First-principles data

Crystal & Symmetry & Case & Method & E(ε) − E(0) [meV per atom] & Average in-plane normal stress (+ tensile, − compressive) [GPa] \\
\hline
Rb$_2$LiBi & Cmcm & +2% biaxial strain in the (001) plane & vdW-DF-C09 & 2.754 & 0.543 \\